With G0W0@HSE06, we obtain for rutile PtO2 (start: HSE06) a lowest direct QP gap from one-shot GW starting from HSE06 of 0.96 eV and a minimum direct gap minus fundamental gap (G0W0 on HSE06) of 0.00 eV.

Calculations on TlAsTe2 [R-3m] (start: HSE06) with G0W0@HSE06 yield a lowest direct QP gap from one-shot GW starting from HSE06 of 0.65 eV and a minimum direct gap minus fundamental gap (G0W0 on HSE06) of 0.20 eV.